DFT results

quartz (SiO2) (P3_221), complex formed by an As dopant on a Si site and a H interstitial defect, charge -1, spin 1/2, about C1 symmetry, nucleus: Si with 4 O at 1.60 to 1.63 Å, 3.04 Å from the atom with the most spin by HSE06 (remark: this charge is never the stable one; the isotropic part lacks core polarization) → isotropic HFCC of ²⁹Si -11.4 MHz, ²⁹Si dipolar hyperfine coupling T (A∥ = a_iso + 2T) -1.04 MHz
N occupying the oxygen site in amorphous 5:1:6 In-Ga-Zn oxide, at an O site originally bonded to Zn at 2.02 Å, In at 2.14 Å, Zn at 2.24 Å, In at 2.36 Å by DD-PBE0 (remark: a learned potential made the glass; not checked against measurements, and a related check on crystals missed; one site in one model) → (+/-) defect level below the bottom of the conduction band 0.57 eV, (+/-) defect level above the top of the valence band 2.39 eV